Computed values

Crystal; Case; Method; Remark; Result
hydroxylated monoclinic HfO2(001), with 7.6 bridging OH per nm²; band of the O-H stretch of hydrogen-bonded OH bonded to two Hf (3 modes per cell) at the reacting site before the step O-H* + MoO2Cl2 → O-MoO2Cl* + HCl, 1.1 nm² cell; r2SCAN+rVV10; not checked against measurements; I_IR per cell (E ⊥ surface) 12 km/mol
hydroxylated α-cristobalite SiO2(101) (single silanols, 4.9 OH/nm²); "band of the rock of CH3 bonded to Al (the lower in wavenumber of 2 such; 2 modes per cell) at the reacting site after the step Hf-O-H* + AlMe3 → Hf-O-AlMe2* + CH4 (earlier: HfCl4 binds at O-H and loses Cl as HCl, then H2O replaces the grafted group's Cl with OH, releasing HCl (three times)), 1.6 nm² cell"; GGA-PBEsol; "not checked against measurements; the product may have lower forms; rough, from few k-points"; per-cell infrared absorption intensity summed over x and y in the surface plane 140 km/mol